First-principles data

Formula & Symmetry & Functional & Average volume per atom [A^3/atom] \\
\hline
Li2GeVO5 & P4/nmm & r²SCAN+U & 11 \\
ReFeBa₂O₆ & I4/mmm, no. 139 & r²SCAN+U & 13 \\